{"compound": "bare Cu(111)", "system": "reaction Ru(tmm)(CO)3 → Ru(tmm)(CO)2* + CO* (Ru(tmm)(CO)3 = tricarbonyl(trimethylenemethane)ruthenium) at a full inhibitor layer of methanethiol (bound by MeSH → CH3S* + ½ H2; 6.1 per nm²), less one molecule per cell,, 1.48 nm² cell", "method": "r²SCAN+rVV10", "remark": "a spectator ligand has slipped on or left its metal; an unconfirmed saddle; the inhibitors move aside, over an unknown barrier", "Bader charge of the reacting Cu atom at the transition state [e]": 0.13, "Bader charge of the reacting Ru atom at the transition state [e]": 0.75, "Bader charge of the reacting C atom at the transition state [e]": 0.68}